First-principles data

AuCa2In [Fm-3m, No. 225], spin-orbit: if heavy / Eliashberg theory (on r²SCAN's linear response, with PBEsol's spin-orbit correction) / r2SCAN superconducting coherence length in the clean limit, including any spin-orbit correction: 721 nm / product λ⟨ω²⟩ of EPC constant and mean square phonon frequency: 50.2 meV²
wurtzite-derived N3PZn2, temperature: 300, mass of: P, mass: 50.9 / Boltzmann equation in r²SCAN, with P's mass set to 50.9 / off-diagonal share of the phonon thermal conductivity at 300 K from r2SCAN Boltzmann transport with one atomic species assigned a different mass: 0.63 % / relative weight of four-phonon processes in the scattering of heat-conducting phonons at 300 K after changing the mass of one atomic species (r2SCAN Boltzmann transport): 4.3 % / Λ_50 at 300 K (phonon BTE, r2SCAN, mass of one element changed): 299.8 nm / lattice thermal conductivity along the a axis at 300 K from the Boltzmann transport equation in r2SCAN with the atomic mass of one element changed: 29.89 W/m·K / phonon thermal conductivity along the b axis at T = 300 K from r²SCAN Boltzmann transport calculations with the mass of one atomic species modified: 27.60 W/m·K / phonon thermal conductivity in the c direction at 300 K from the BTE with r2SCAN force constants and one element assigned a different mass: 33.18 W/m·K
α-CuO6V2 / Boltzmann equation in r²SCAN+U+rVV10 / κ_C/(κ_P + κ_C) at T = 300 K (r2SCAN+U phonon BTE): 8.08 % / mean relative phonon linewidth at 300 K (dispersion-corrected r2SCAN+U): 2.75 %
AsBePSi [Cc, No. 9] / Boltzmann equation in r²SCAN / ratio of largest to smallest principal lattice thermal conductivity at 300 K from the phonon Boltzmann equation at the r²SCAN level: 1.09 / lattice thermal conductivity along the least conductive direction at 300 K (BTE, r2SCAN): 73.33 W/m·K / mean relative phonon linewidth at 300 K (r2SCAN): 0.3 % / κ_l,avg (300 K, phonon BTE, r2SCAN): 76.13 W/m·K
TcTi3 [Immm, No. 71] / DFT-r2SCAN / median-to-maximum ratio of the plasma frequencies along the three principal axes: 0.76 / total solar absorptance of a smooth, flat surface: 43 % / daylight transmittance at a film thickness of 200 nm: 0.00 % / plasmonic quality factor −ε_1/ε_2 at 555 nm: 0.00 / reflectivity R(λ = 555 nm): 53 % / polarization-dependent reflectance difference (555 nm): 5 points
F6LiOs [R-3, No. 148] / DFT-HSE06 / computed E_gap: 3.60 eV
Ge2Sr [Pnma, No. 62] / DFT-r2SCAN / BTE-calculated LTC along the a axis at 300 K using r2SCAN: 0.99 W/m·K / lattice thermal cond. κ_latt ∥ b (T = 300 K, r2SCAN, Boltzmann eq.): 1.24 W/m·K / κ_L along c at 300 K (r2SCAN-BTE): 1.13 W/m·K / thermal-conductivity-weighted median phonon mean free path at 300 K from r2SCAN BTE calculations: 22.7 nm / direction-averaged phonon thermal conductivity of the isotopically pure crystal at 300 K from the Boltzmann transport equation with r2SCAN: 1.13 W/m·K / 4ph scattering rate Γ_4ph normalised by the total rate for heat-carrying modes at 300 K (BTE with r2SCAN force constants): 8.5 %
Cd5SeS4 [R3m] / AMSET without the carriers' screening of phonons (r²SCAN's bands fitted to HSE06's, with spin-orbit coupling) / μ_n at 900 K from AMSET: 55 cm²/Vs / peak n-type thermoelectric power factor S²σ at 900 K from AMSET: 4.3 μW/(cm K²) / Seebeck coefficient calculated with AMSET at 900 K and an electron concentration of 10¹⁹ cm⁻³: -219 μV/K / peak n-type ZT at 900 K with an assumed lattice thermal conductivity: 0.30 / second-best-axis μ_n at 900 K computed with AMSET: 57 cm²/Vs / 1/τ_POP (electrons, pure crystal, 900 K): 161.2 per ps